First-principles data

When Y2Co2RhGe (space group C2/m) is calculated with r²SCAN, the density of states within about 0.4 eV of the Fermi energy is 0.855 states/eV per atom, the highest zone-center phonon frequency of the computed cell is 281.4 cm-1 and the mixing energy relative to Y2Rh3Ge and Y2Co3Ge in the R-3m structure is -2.583 meV/atom.